First-principles data

Crystal, System, Method, Remark, Result
interfacial Fe in the Ru(0001)/β-Si3N4(0001) coincidence-lattice supercell, "substituting for Ru 1.2 Å from the interface plane, one solute atom per 1.58 nm², matched at 25:3 surface cells, rotated by 30°, Si3N4 strained by 2.6% and 2.6%", DFT-r2SCAN, "not checked against measurements; an idealized interface, with no sites tried inside the Si3N4", E_seg relative to a substitutional site in bulk Ru (negative if bound) -0.42 eV
Nb at the Ru(0001)/TiN(111) coincidence interface with Ti-terminated TiN, "one impurity atom per 1.01 nm², near-coincidence match of 16:13 surface cells, in-plane rotation 13.9°, misfit accommodated by straining TiN 0.3% and 0.3%", DFT-PBEsol, "not checked against measurements; an idealized interface, with no sites tried inside the TiN", "impurity segregation energy from substitutional solution in bulk ruthenium, energetically most favourable site (negative if bound) -0.20 eV"
Pt at the (11-21)[1-100] symmetric tilt grain boundary of hcp Ru, "solute swapped for a Ru atom 1.9 Å from the plane of the boundary, one per 0.84 nm² of boundary area", DFT-r2SCAN, this method missed its lab check, E_seg relative to a substitutional site in bulk Ru (negative if bound) -0.05 eV
"S-segregated Ru(0001)/α-quartz SiO2(0001) coincidence interface, O-terminated", "one impurity atom per 0.82 nm², near-coincidence match of 13:4 surface cells, in-plane rotation 13.9°, misfit accommodated by straining SiO2 -0.9% and -0.9%", DFT-PBEsol, "not checked against measurements; an idealized interface, with no sites tried inside the SiO2", "impurity segregation energy from substitutional solution in bulk ruthenium, energetically most favourable site (negative if bound) -2.53 eV"